Compound; Symmetry; System; Method; Remark; Result
B2 MnPd; Pm-3m, #221; tin on the palladium site, 1 out of 16; MS0; "not the ground state; doubtful: it includes the strain energy of another functional's geometry"; substitution energy 1.05 eV
pyrite-type IrO2; -; phosphorus on the oxygen site, 1 out of 16; hybrid DFT (HSE06); -; density of states within about 0.4 eV of the Fermi level 0.397 states/eV per atom
tetragonal AuCuIn(001) slab; I4/mmm, #139; film thickness 13.6 Å; vdW-DF-cx; -; density of states within about 0.2 eV of the Fermi level 0.347 states/eV per atom
hexagonal MoN; P6_3/mmc, #194; cerium on the molybdenum site (site 1 of 2), 1 out of 16; HSEsol; -; density of states within about 0.4 eV of the Fermi level 0.287 states/eV per atom
orthorhombic Lu2TiO5(001) slab; Cmcm, #63; film thickness 10.3 Å; hybrid DFT (HSE06); -; "mean distance to the nearest neighbour 1.995 Å; distance between the film's outermost nuclei 8.556 Å; shortest distance between two atoms 1.768 Å"
trigonal InB2P2As; P3m1, #156; selenium on the arsenic site, 1 out of 4; hybrid DFT (HSE06); -; density of states within about 0.4 eV of the Fermi level 0.148 states/eV per atom
hexagonal SrAuAs(11-20) slab; P-6m2, #187; film thickness 8.9 Å; optPBE-vdW; doubtful: it includes the strain energy of another functional's geometry; surface energy 0.82 J/m2
cubic TaCo2In(110) slab; Fm-3m, #225; film thickness 4.3 Å; DFT (r2SCAN); -; "density of states within about 0.2 eV of the Fermi level 0.769 states/eV per atom; spin polarisation near the Fermi level -19.40 %; largest spin moment on one atom 1.250 μB"